DFT results

Calculations on a neutral Va_V center in TiVAl2 intermetallic (space group No. 123) (pure-element reservoirs, 36-atom supercell) with r²SCAN+D3(BJ) yield a ΔEf of 1.90 eV.
Calculations on a neutral v_Ca center in calcium magnesium titanium oxide (CaMgTi2O6) (space group No. 146) (pure-element reservoirs, 40-atom supercell) with DFT (PBEsol) yield a ΔEf of 9.51 eV.
With hybrid DFT (HSE06), we obtain for a neutral C_i center in Sc5SbTe4 (space group No. 87) (pure-element reservoirs, 30-atom supercell) (remark: doubtful: it includes the strain energy of another functional's geometry) a ΔEf of 1.44 eV.
Calculations on a neutral Ta_Ag center (next to 6 Ag, 2 Al and 4 Ti) in Ti2TaAg3Al6 intermetallic (space group No. 107) (pure-element reservoirs, 48-atom supercell) with hybrid DFT (HSE06) (remark: doubtful: it includes the strain energy of another functional's geometry) yield a ΔEf of 0.87 eV.
With TM, we obtain for a neutral O_i center in Zn2HgSSe2 (space group No. 6) (pure-element reservoirs, 24-atom supercell) (remark: doubtful: it includes the strain energy of another functional's geometry) a ΔEf of -0.36 eV.
Calculations on a neutral v_In center in InBPAs (space group No. 25) (pure-element reservoirs, 32-atom supercell) with TM (remark: doubtful: it includes the strain energy of another functional's geometry) yield a ΔEf of 0.07 eV.
With MACE-MPA-0 (machine-learned potential), we obtain for a neutral Co_Fe center in FeCo3Pt4 intermetallic (space group No. 139) (pure-element reservoirs, 32-atom supercell) a ΔEf of 0.40 eV.
Calculations on neutral vanadium on the molybdenum site in VMoMn4 intermetallic (space group No. 216) (pure-element reservoirs, 24-atom supercell) with r²SCAN+rVV10 (remark: doubtful: it includes the strain energy of another functional's geometry) yield a ΔEf of -0.12 eV.
With DFT (r2SCAN), we obtain for a neutral v_O center (4-fold site) in barium titanium oxide (BaTi4O6) (space group No. 123) (pure-element reservoirs, 33-atom supercell) a ΔEf of 7.00 eV.
With DFT (LDA), we obtain for a neutral Sb_Ga center (site 4 of 6) in Ga6P4AsSb (space group No. 6) (pure-element reservoirs, 24-atom supercell) (remark: doubtful: it includes the strain energy of another functional's geometry) a ΔEf of 2.22 eV.
Calculations on a neutral Au-on-Al antisite in AuAg4Al (space group Cmmm) (36-atom cell, from the pure elements) with hybrid DFT (HSE06) (remark: doubtful: it includes the strain energy of another functional's geometry) yield a ΔEf of 0.32 eV.
Calculations on a neutral Pb-on-Cd antisite (next to 2 Se and 2 Te) in PbCd3Se3Te (space group Pmm2) (32-atom cell, from the pure elements) with PET-OMat-S (machine-learned potential) yield a ΔEf of 0.71 eV.
Calculations on a neutral Ti_Pt center (site 3 of 3) in Ti2RuPt5 intermetallic (space group No. 55) (pure-element reservoirs, 32-atom supercell) with DFT (r2SCAN) yield a ΔEf of -0.45 eV.
With SevenNet-0 (machine-learned potential), we obtain for a neutral Rh_Al center (14-fold site) in Rh3Ni3Cu2Al8 intermetallic (space group No. 123) (pure-element reservoirs, 32-atom supercell) a ΔEf of 0.51 eV.
With SevenNet-l3i5 (machine-learned potential), we obtain for a neutral Cr_Pt center (site 2 of 4) in CrFe2Pt9 intermetallic (space group No. 123) (pure-element reservoirs, 48-atom supercell) (remark: not the ground state) a ΔEf of 0.43 eV.
With hybrid DFT (HSE06), we obtain for a neutral Si vacancy in Zr2WSi2 (space group P4/mbm) (30-atom cell, from the pure elements) (remark: doubtful: it includes the strain energy of another functional's geometry) a ΔEf of 3.94 eV.
Calculations on a neutral v_In center in palladium nickel indium antimonide (PdNi2InSb) (space group No. 156) (pure-element reservoirs, 30-atom supercell) with optB86b-vdW (remark: doubtful: it includes the strain energy of another functional's geometry) yield a ΔEf of 2.81 eV.
With DFT (r2SCAN), we obtain for a neutral Ti_Pd center in Ti2Pt3Pd3 intermetallic (space group No. 194) (pure-element reservoirs, 48-atom supercell) a ΔEf of 0.24 eV.
Calculations on a neutral B_i center in SnLa8Sb3Te4 (space group No. 166) (pure-element reservoirs, 32-atom supercell) with DFT (r2SCAN) yield a ΔEf of 2.22 eV.
Calculations on a neutral v_In center in indium gallium arsenide (In3Ga4As7) (space group No. 146) (pure-element reservoirs, 28-atom supercell) with DFT (PBEsol) yield a ΔEf of 3.21 eV.
Calculations on a neutral O interstitial in UCdO4 (space group Cmmm) (24-atom cell, from the pure elements) with MACE-MPA-0 (machine-learned potential) yield a ΔEf of 1.05 eV.
Calculations on a neutral Cu_Al center (next to 9 Al and 3 Cu) in TiCuAl2 intermetallic (space group No. 1) (pure-element reservoirs, 36-atom supercell) with rev-vdW-DF2 (remark: doubtful: it includes the strain energy of another functional's geometry) yield a ΔEf of 0.17 eV.
Calculations on a neutral Co-on-Cr antisite in V2CrCo (space group P4/mmm) (32-atom cell, from the pure elements) with DFT (r2SCAN) (remark: doubtful) yield a ΔEf of -0.34 eV.
With hybrid DFT (HSE06), we obtain for a neutral v_As center in Sc6SiAs2Se3 (space group No. 12) (pure-element reservoirs, 36-atom supercell) (remark: doubtful: it includes the strain energy of another functional's geometry) a ΔEf of 3.92 eV.